Formula  Space group  Case  Theory  Remark  Result  expt.
CoNi2Si6(100) slab  Immm  5.7 Å film  MACE-MPA-0 (machine-learned potential)  -  γ_surf 1.4 J m-2  -
Bi3SbTe6  Pm  sheet, 2 layers  HSE06@PBE  -  E_vac − E_VBM 5.0 eV  -
GaAlPAs  Pmm2  neutral Ga on the As site, 32-atom cell  LDA  doubtful  calculated widest band gap in the vicinity of the Fermi level 0.270 eV  -
NbTiO4(100) slab  I-4m2  5.9 Å film  PBEsol  -  average distance from each atom to its closest neighbor 1.898 Å; separation of the film's two opposite outermost atomic planes 4.544 Å; separation of the closest pair of atoms 1.792 Å  -
WPt  P4/mmm  -  optB88-vdW  -  near-Fermi-level density of states (DOS, window half-width ≈ 0.2 eV) 0.736 states/eV per atom; Fermi velocity averaged over the Fermi surface 4.552 10⁵ m/s  -
double perovskite LiLa2RuO6(010) slab  -  8.7 Å film  PBE  not the ground state  magnetization M 0.3 μB/atom  -
MgCdTe2  R3m  (11-20) surface, 4.6 Å film  LAK  -  E_vac − E_VBM 5.9 eV  -
OsPtO4  Cmmm  -  PBE  -  bulk modulus 240 GPa  -
Sb2SSeTe  -  neutral Se on the Sb site (next to 3 S and 3 Se) in a sheet, 35-atom cell  PBE  -  calculated widest band gap in the vicinity of the Fermi level 0.570 eV; calculated E_gap (HOMO-LUMO) 0.024 eV  -
Be2Al3GaO8  Pm  -  PBE  -  formation energy per atom -2.7 eV/atom  -
TiMoS4  P-6m2  neutral Ti on the Mo site, 24-atom cell  GFN1-xTB (tight binding)  -  near-Fermi-level density of states (DOS, window half-width ≈ 0.4 eV) 0.548 states/eV per atom  -
K3ZnH5  I4/mcm  neutral K-site vacancy (10-fold site), 36-atom cell  PBEsol  -  average outward relaxation of the first-neighbor shell around the defect 0.151 Å; maximum host-atom displacement 0.222 Å  -
HfTe2  P-3m1  substitutional Ti impurity at the Hf site, 1 in 9  LDA  doubtful: it includes the strain energy of another functional's geometry  ΔE_sub 0.4 eV  -
In2SeS  P3m1  sheet, 4 layers  r2SCAN+D3(BJ)  doubtful  electron affinity (EA) 4.5 eV  -
Si2CGe(11-20) slab  R3m  10.0 Å film  LDA  -  average distance from each atom to its closest neighbor 2.005 Å; separation of the film's two opposite outermost atomic planes 10.12 Å; separation of the closest pair of atoms 1.820 Å  -
ZrTiN2  R-3m  (10-10) surface, 4.5 Å film  PBEsol  -  near-Fermi-level density of states (DOS, window half-width ≈ 0.2 eV) 0.469 states/eV per atom  -
Cd5STe4  Cm  Sb substituting for Cd (site 4 of 5), 1 in 15  PBE  doubtful: the moment doesn't fit the electron count, so bands are partly filled on this k-mesh  total magnetization of the cell 0.779 μ_B; maximum site-projected spin moment 0.177 μ_B  -
Bi2In2As3Br3  -  neutral Br-site vacancy (site 1 of 3) in a sheet, 20-atom cell  rVV10  -  vertical distance between the top and bottom atoms 7.699 Å; average outward relaxation of the first-neighbor shell around the defect -0.133 Å; maximum host-atom displacement 0.996 Å  -
Cr  Im-3m  -  vdW-DF-cx  doubtful  near-Fermi-level density of states (DOS, window half-width ≈ 0.4 eV) 0.741 states/eV per atom  -
1T-SnSe2  P-3m1  sheet, 1 layer  MS2  -  electron affinity (EA) 5.1 eV  SnSe2 (P-3m1): electron affinity = 5.18 eV (n-type)
CoCuAl3  P3m1  -  LDA  -  near-Fermi-level density of states (DOS, window half-width ≈ 0.2 eV) 0.276 states/eV per atom; isotropic shear modulus μ (Hill approximation) 92.81 GPa; Hill Young's modulus EH 228.1 GPa; c11 258.6 GPa; c12 88.06 GPa; c13 66.43 GPa  -
4H-Ag  P63/mmc  -  WC  doubtful  near-Fermi-level density of states (DOS, window half-width ≈ 0.4 eV) 0.265 states/eV per atom  -
Sc2Ge2Sb2Te3Se5  Pm  -  PBE  doubtful: it includes the strain energy of another functional's geometry  ΔE_mix vs. R3m ScGeSbTe4 and R3m ScGeSbSe4 -2.396 meV atom⁻¹  -
SnSiO4  C2221  -  PBEsol  -  ρ 3.592 g/cc; average distance from each atom to its closest neighbor 1.688 Å; unit-cell parameter a 7.209 Å; lattice parameter b 7.233 Å; unit-cell parameter c 7.475 Å; Sn–neighbour distance averaged over the 4 closest atoms 1.945 Å  -
MoSeTe  R3m  -  SevenNet-0+D3(BJ) (machine-learned potential)  -  lowest ω_opt(Γ) (< 0 if imaginary) 95.64 1/cm  -
CoPtSi2(100) slab  Pmn21  6.8 Å film  PBEsol  -  average distance from each atom to its closest neighbor 2.258 Å; separation of the film's two opposite outermost atomic planes 5.040 Å; separation of the closest pair of atoms 2.186 Å  -
Zr4C3N  Pm-3m  -  PBEsol  -  bulk modulus 246 GPa  -
MgSiO3  C2/m  -  HSE06@PBE  -  calculated E_gap 6.5 eV  MgSiO3 (enstatite, Pbca): band gap = 8.8 eV (300 K, normal-incidence specular reflectance)
PbSnSe2Te  R3m  sheet, 2 layers  LDA  -  near-Fermi-level density of states (DOS, window half-width ≈ 0.2 eV) 0.378 states/eV per atom  -
monoclinic KO3Cl  P21/m  (010) surface, 5.6 Å film  HSE06@PBE  -  electron affinity (EA) 1.0 eV  -
hcp Ni  P63/mmc  (0001) surface, 4.0 Å film  PBE  -  work function Φ 5.1 eV  Ni (Fm-3m): work function = 5.04 eV
MgZn2S3  Cm  (010) surface, 17.2 Å film  HSE06@PBE  -  E_vac − E_VBM 6.7 eV  -